gas-phase silyl-transfer TS leading from the reactants SiH₂Cl₂ and Si₂Cl₆ to the products SiHCl₂SiCl₃ and SiHCl₃, singlet reaction channel; ωB97X-D3(BJ); absolute value of the imaginary frequency: 206 cm^-1; length of the additional Si–Si bond between the two reactants: 2.60 Å; silicon–silicon Mayer bond order for the additional bond joining the two reactants: 0.37; net charge of the first reactant fragment from Hirshfeld population analysis: 0.06 e
transition state for gas-phase ligand exchange between Rh(CH₂CHCH₂)₃ and SiH₂Cl₂ to give Rh(CH₂CHCH₂)₂Cl and SiH₂ClCH₂CHCH₂, singlet reaction channel; ωB97X-D3(BJ); absolute value of the imaginary frequency: 94 cm^-1; net charge of the first reactant fragment from Hirshfeld population analysis: 0.55 e
ZnCl₂ + H → ZnCl + HCl abstraction transition state in the gas phase, on the doublet potential energy surface; ωB97X-D3(BJ); absolute value of the imaginary frequency: 706 cm^-1; length of the extra zinc-hydrogen bond connecting the two reaction partners: 1.72 Å; order of the additional zinc-hydrogen bond between the two reacting species from Mayer analysis: 0.50; net charge of the first reactant fragment from Hirshfeld population analysis: -0.01 e; net spin population on the first reactant fragment: 0.85
TS of MoF₆(g) + Si(NH₂)₄(g) → Mo(NHSi(NH₂)₃)F₅(g) + HF(g), singlet path; second reactant: a molecular model of an amino group; surface modeled: silicon nitride; ωB97X-D3(BJ); absolute value of the imaginary frequency: 349 cm^-1; net charge of the first reactant fragment from Hirshfeld population analysis: -0.14 e
transition state of the gas-phase reaction Si(CH3)3(N(CH3)2) + cyclo[OSiH2OSiH2OSiH2OSiH2] → Si(CH3)3(OSiH2OSiH2OSiH2OSiH2N(CH3)2), singlet path; second reactant: a molecular model of a siloxane ring of four Si; surface modeled: silica; ωB97X-D3(BJ); absolute value of the imaginary frequency: 100 cm^-1; net charge of the first reactant fragment from Hirshfeld population analysis: 0.21 e
Al(CH₃)₂Cl + H → Al(CH₃)₂ + HCl abstraction transition state in the gas phase, on the doublet potential energy surface; ωB97X-D3(BJ); absolute value of the imaginary frequency: 276 cm^-1; length of the extra aluminum-hydrogen bond connecting the two reaction partners: 2.20 Å; order of the additional aluminum-hydrogen bond between the two reacting species from Mayer analysis: 0.21; net charge of the first reactant fragment from Hirshfeld population analysis: -0.08 e; net spin population on the first reactant fragment: 0.90
transition state for gas-phase ligand exchange between MoO₂Cl₂ and SiH₂I₂ to give MoO₂ClI and SiH₂ClI, singlet reaction channel; ωB97X-D3(BJ); absolute value of the imaginary frequency: 110 cm^-1; net charge of the first reactant fragment from Hirshfeld population analysis: -0.07 e
transition state of the gas-phase oxidative addition Ir(acac)(CO)2 + HI → IrH(acac)I(CO)2, singlet path; acac: acetylacetonate; ωB97X-D3(BJ); absolute value of the imaginary frequency: 239 cm^-1; net charge of the first reactant fragment from Hirshfeld population analysis: 0.20 e
gas-phase silyl-transfer TS leading from the reactants NbBr₅ and SiH₄ to the products Nb(SiH₃)Br₄ and HBr, singlet reaction channel; ωB97X-D3(BJ); absolute value of the imaginary frequency: 77 cm^-1; net charge of the first reactant fragment from Hirshfeld population analysis: 0.02 e
the transition state of the gas-phase reaction Al(CH3CH(CH3)O)(CH3)2 + SiH(OSiH3)3 → Al(Si(OSiH3)3)(CH3)2 + CH3CH(CH3)OH, singlet path, step 1 of 2; second reactant: a molecular model of a hydride; surface modeled: silica; ωB97X-D3(BJ) (remark: another of the model's groups binds in the highest saddle, which may lie too low); absolute value of the imaginary frequency: 464 cm^-1; length of the extra aluminum-oxygen bond connecting the two reaction partners: 1.88 Å; order of the additional aluminum-oxygen bond between the two reacting species from Mayer analysis: 0.60; net charge of the first reactant fragment from Hirshfeld population analysis: 0.09 e
transition state of the gas-phase oxidative addition Ru(PhEt) + HI → RuH(PhEt)I, triplet path; PhEt: ethylbenzene; ωB97X-D3(BJ); absolute value of the imaginary frequency: 581 cm^-1; net charge of the first reactant fragment from Hirshfeld population analysis: -0.12 e; net spin population on the first reactant fragment: 1.80
gas-phase silyl-transfer TS leading from the reactants ZrCl₄ and SiH₂Cl₂ to the products Zr(SiHCl₂)Cl₃ and HCl, singlet reaction channel; ωB97X-D3(BJ); absolute value of the imaginary frequency: 384 cm^-1; length of the extra zirconium-chlorine bond connecting the two reaction partners: 2.75 Å; order of the additional zirconium-chlorine bond between the two reacting species from Mayer analysis: 0.36; net charge of the first reactant fragment from Hirshfeld population analysis: -0.08 e
TS of WCl₅(g) + Si(OH)(NH₂)₃(g) → W(OSi(NH₂)₃)Cl₄(g) + HCl(g), doublet path; second reactant: a molecular model of a silanol on nitride; surface modeled: silicon nitride; ωB97X-D3(BJ); absolute value of the imaginary frequency: 979 cm^-1; net charge of the first reactant fragment from Hirshfeld population analysis: -0.14 e; net spin population on the first reactant fragment: 1.00
the transition state of the gas-phase reaction Ru(C2H5)Cp(CO)2 + SiH(OSiH3)3 → RuHCp(CO)2 + Si(OSiH3)3(CH2CH3), singlet path; second reactant: a molecular model of a hydride; surface modeled: silica; ωB97X-D3(BJ); absolute value of the imaginary frequency: 87 cm^-1; length of the extra ruthenium-silicon bond connecting the two reaction partners: 2.46 Å; order of the additional ruthenium-silicon bond between the two reacting species from Mayer analysis: 0.60; net charge of the first reactant fragment from Hirshfeld population analysis: 0.13 e
transition state for MoO₂Br₂ + C₆H₅OH → MoO₂(OC₆H₅)Br + HBr in the gas phase, singlet path; second reactant: a molecular model of a phenolic hydroxyl; surface modeled: an oxidised carbon mask, or a resist; ωB97X-D3(BJ); absolute value of the imaginary frequency: 689 cm^-1; net charge of the first reactant fragment from Hirshfeld population analysis: -0.03 e
the transition state of the gas-phase ligand exchange SiBr4 + AlH(CH3)2 → SiHBr3 + Al(CH3)2Br, singlet path, step 1 of 2; ωB97X-D3(BJ); absolute value of the imaginary frequency: 158 cm^-1; net charge of the first reactant fragment from Hirshfeld population analysis: 0.14 e